In<sub>3</sub>AsSb<sub>2</sub> (No. 156) | PET-OMAD-S (machine-learned potential) | ΔH<sub>f</sub>: -0.10 eV per atom